Calculated properties

α-cristobalite SiO2(101) with 4.9 single silanols per nm², reaction O-H* + GeMe4 → O-GeMe3* + CH4 (first ligand exchange), 1.63 nm² cell by r2SCAN+rVV10 (remark: charges from the smooth valence density) => Bader charge of the reacting O atom at the transition state -1.53 e, Bader charge of the reacting H atom at the transition state 0.21 e, Bader charge of the reacting Ge atom at the transition state 1.59 e, Bader charge of the reacting C atom at the transition state -0.23 e
amorphous HfO2 surface bearing 6.7 OH groups per nm², reaction O-H* + Hf(NEtMe)4 → O-Hf(NEtMe)3* + HNEtMe (Hf(NEtMe)4 = tetrakis(ethylmethylamido)hafnium) at a full inhibitor layer of acetylacetone (enol) (bound by Hacac + OH* → C5H7O2* + H2O; 3.3 per nm²), less one molecule per cell,, 1.19 nm² cell by r2SCAN+rVV10 (remark: one patch of a glass that a learned potential made) => Bader charge of the reacting O atom at the transition state -1.36 e, Bader charge of the reacting H atom at the transition state 0.44 e, Bader charge of the reacting Hf atom at the transition state 2.54 e, Bader charge of the reacting N atom at the transition state -1.16 e
amorphous Al2O3 surface bearing 7.2 OH groups per nm², reaction O-H* + Mo(NtBu)2(NMe2)2 → O-Mo(NtBu)2(NMe2)* + HNMe2 (Mo(NtBu)2(NMe2)2 = bis(tert-butylimido)bis(dimethylamido)molybdenum) at a full inhibitor layer of bis(dimethylamino)dimethylsilane (bound by SiMe2(NMe2)2 + H* → SiC4H12N* + C2H7N; 1.8 per nm²), 1.11 nm² cell by r2SCAN+rVV10 (remark: an unconfirmed saddle; one patch of a glass that a learned potential made; the slab has a lower form) => Bader charge of the reacting O atom at the transition state -1.49 e, Bader charge of the reacting H atom at the transition state 0.56 e, Bader charge of the reacting Mo atom at the transition state 2.31 e, Bader charge of the reacting N atom at the transition state -1.21 e